Calculated properties

Crystal & Case & Method & Remark & Result \\
\hline
free-standing (011) slab of polar orthorhombic (Pca21) Hf$_{0.5}$Zr$_{0.5}$O$_{2}$ with 8 cation layers & polar axis c, Hf and Zr in alternate planes, with 2 H2O taken up on each face and 1 × (H⁺ taken off on the positive face and H⁺ added on the negative face) per 37 Å² cell & r²SCAN+rVV10 & the same calculation in HSE06 missed its lab check; sensitive to the arrangement of H; the k-mesh can miss a band edge & ionization energy from the bulk VBM at the positive polar surface 7.46 eV; ionisation energy I from bulk E$_{v}$ at the surface with negative bound charge 6.10 eV \\
free-standing ZrO$_{2}$ slab (parent phase: antipolar orthorhombic Pbca, orientation: (001), cation layers: 6) & indexed on a 10.1 × 5.3 × 5.1 Å cell, at +1.5% biaxial strain, bare & r²SCAN+rVV10 & the same calculation in HSE06 missed its lab check; the k-mesh can miss a band edge & IP (bulk VBM, average of both sides) 8.25 eV \\
(10-10) slab in vacuum with 6 cation layers cleaved from bulk wurtzite ZnO (space group P6_3mc) & bare & one-shot HSE06 on r²SCAN+rVV10 orbitals and geometries & this method missed its lab check; the k-mesh can miss a band edge & IP (bulk VBM, average of both sides) 7.32 eV \\
a free-standing (100) film of 6 cation layers cut from monoclinic (P21/c) HfO2 & with 2 NH3 taken up on each face per 27 Å² cell & one-shot HSE06 on r²SCAN+rVV10 orbitals and geometries & this method missed its lab check; sensitive to the arrangement of H; the k-mesh can miss a band edge & IP (bulk VBM, average of both sides) 5.18 eV \\
free-standing (-111) slab of monoclinic (P21/c) HfO$_{2}$ with 6 cation layers & 2×1 cell, bare, doped with 2 Al for Hf and 1 O vacancy per 87 Å² cell, dopants in the outermost cation layer & one-shot HSE06 on r²SCAN+rVV10 orbitals and geometries & not checked against measurements; the k-mesh can miss a band edge & IP (surface near the dopants) 7.14 eV; far-side ionization potential (IP) 7.60 eV; χ (dopant-side surface) 1.72 eV; far-side electron affinity 2.18 eV; calculated E$_{g}$ (counting any surface states) 5.42 eV \\
freestanding (001)-oriented film of θ-phase Al$_{2}$O$_{3}$ (C2/m, 6 cation layers thick) & indexed on a 11.8 × 2.9 × 5.6 Å cell, 2×1 cell, with 1 × (O added as a peroxide) on each face per 34 Å² cell & one-shot HSE06 on r²SCAN+rVV10 orbitals and geometries & this method missed its lab check; the k-mesh can miss a band edge & IP (bulk VBM, average of both sides) 8.44 eV \\
(11-20) slab in vacuum with 3 cation layers cleaved from bulk wurtzite GaN (space group P6_3mc) & bare & r²SCAN+rVV10 & the same calculation in HSE06 missed its lab check; the k-mesh can miss a band edge & IP (bulk VBM, average of both sides) 5.86 eV \\
3-cation-layer CeO$_{2}$(110) slab (fluorite, Fm-3m) in vacuum & bare & r²SCAN+rVV10 & not checked against measurements; the k-mesh can miss a band edge & ionisation potential averaged over the two faces 4.77 eV; mean of the top- and bottom-surface EAs 3.18 eV; calculated E$_{g}$ (counting any surface states) 1.59 eV \\
free-standing (0001) film of 4 cation layers cut from hexagonal (P-3m1) La2O3 & indexed on a 3.9 × 3.9 × 6.1 Å cell, in-plane lattice relaxed, with areas as cut, bare & HSE06 on r²SCAN+rVV10 geometries & this method missed its lab check; the k-mesh can miss a band edge & IP (bulk VBM, average of both sides) 6.42 eV \\
anatase TiO$_{2}$ (101) (bulk I41/amd, free-standing slab, 4 cation layers) & 2×1 cell, with 1 NH3 taken up on each face per 39 Å² cell & one-shot HSE06 on r²SCAN+rVV10 orbitals and geometries & this method missed its lab check; sensitive to the arrangement of H; the k-mesh can miss a band edge & ionization energy from the bulk VBM at the surface with the higher vacuum level 6.49 eV; IP (bulk VBM, lower-vacuum-level side) 6.45 eV \\
(11-20) slab in vacuum with 10 cation layers cleaved from bulk wurtzite AlN (space group P6_3mc) & with 1 H2O taken up on each face per 27 Å² cell & one-shot HSE06 on r²SCAN+rVV10 orbitals and geometries & not checked against measurements; sensitive to the arrangement of H; the k-mesh can miss a band edge & ionisation potential averaged over the two faces 6.08 eV; mean of the top- and bottom-surface EAs 2.37 eV; calculated E$_{g}$ (counting any surface states) 3.72 eV \\